{"formula": "aqueous [HfCl(OH)(H2O)6]²⁺", "case": "dodecahedral, singlet", "xc": "B3LYP-D4/C-PCM with no outer waters", "Hf–Cl bond distance [angstrom]": 2.512, "Hf–OH bond length [angstrom]": 1.985, "r_min(Hf–O_water) [angstrom]": 2.267, "greatest hafnium–oxygen bond length to an aqua ligand [angstrom]": 2.365}